Simulation summary

| compound | space group | case | method | remark | result |
|---|---|---|---|---|---|
| Cu3 Ni1 V12 | I4/mmm | keeping the Ti12Cu3Ni lattice | DFT (LDA) | - | DOS near EF (about ±0.4 eV) 1.671 states/eV per atom |
| Cu15 Pt1 | P-6m2 | - | HSE12s | - | DOS near EF (about ±0.4 eV) 0.250 states/eV per atom |
| ordered Si1.5Ge0.5C | C222 | pressurized to 9 GPa | DFT (LDA) | - | DOS near EF (about ±0.4 eV) 0.108 states/eV per atom |
| La1 Ni2 S4 | I4_1/a | (110)-layered antiferromagnetic order | DFT-r2SCAN | - | DOS near EF (about ±0.4 eV) 0.532 states/eV per atom; DOS spin polarization near EF -27.87 %; largest atomic spin magnetic moment 0.733 μ_B |
| HfTiSn2Se8 | P-1 | - | rVV10 | - | DOS near EF (about ±0.4 eV) 0.410 states/eV per atom |
| Fe4 Mn1 Ni2 Pt4 Ru1 | P4mm | - | DFT-r2SCAN | - | DOS near EF (about ±0.4 eV) 0.683 states/eV per atom; DOS spin polarization near EF -39.35 %; largest atomic spin magnetic moment 3.858 μ_B |
| Ta4 Te10 W1 | R3m | - | rVV10 | - | DOS near EF (about ±0.4 eV) 0.616 states/eV per atom |
| C12H8N2Te4 | P-1 | - | MS1 | - | DOS near EF (about ±0.4 eV) 0.082 states/eV per atom |
| Ge4 Ni4 Pt3 | P3m1 | - | AM05 | - | DOS near EF (about ±0.4 eV) 0.459 states/eV per atom |
| NbWMn4 | P-3m1 | - | DFT (LDA) | doubtful: the average over energy may be far from the value at the Fermi level itself, and can even change the other way | DOS near EF (about ±0.4 eV) 1.402 states/eV per atom |
| Sb1 Sc4 Te3 | Fmmm | - | DFT-HSE06 | - | DOS near EF (about ±0.4 eV) 0.484 states/eV per atom |
| Nb1 O8 Ta2 Ti1 | C222 | - | SOGGA | - | DOS near EF (about ±0.4 eV) 0.352 states/eV per atom |
| Gd6Cu2ZnAg3 | I4mm | - | DFT-PBEsol | - | DOS near EF (about ±0.4 eV) 1.462 states/eV per atom; DOS spin polarization near EF -32.87 %; GH 26.36 GPa; Hill Young's modulus EH 70.04 GPa; C11 109.6 GPa; C12 35.85 GPa |
| Ag3 Au1 Ti4 Zr4 | I4mm | - | r2SCAN+SOC | - | DOS near EF (about ±0.4 eV) 0.800 states/eV per atom |
| Ge1 Li1 Pd1 Sc1 | P-43m | - | DFT (LDA) | - | DOS near EF (about ±0.4 eV) 0.461 states/eV per atom |
| Nb1 Se8 Sn2 Ti1 | P3m1 | -3% biaxial (0001) strain at constant perpendicular cell length | rVV10 | - | DOS near EF (about ±0.4 eV) 0.364 states/eV per atom; strain energy 19.43 meV/atom; direction-averaged in-plane stress σip (positive for tension) -4.477 GPa |